Calculated properties

According to r2SCAN+rVV10, N,H-codoped polar orthorhombic HfO2 (Pca2_1) with N on 3.12% and H on 3.12% of the anion sites (fully relaxed Hf32O60N2H2 supercell) has an effective coordination number of Hf of 6.8, a mean bond length of Hf of 2.132 Å, an effective coordination number of O of 3.4, a mean bond length of O of 2.131 Å, an effective coordination number of N of 3.9 and a mean bond length of N of 2.097 Å. At the r2SCAN+rVV10 level, the antipolar Pbca phase of HfO2 with 3.12% of anion sites occupied by N and 1.56% of O sites left vacant for charge compensation (epitaxially matched to polar-phase (111) at -2% in-plane biaxial strain, oriented to minimize its own energy, Hf32O61N2 cell) shows an effective coordination number of Hf of 6.7, a mean bond length of Hf of 2.119 Å, an effective coordination number of O of 3.4, a mean bond length of O of 2.118 Å, an effective coordination number of N of 3.9 and a mean bond length of N of 2.106 Å.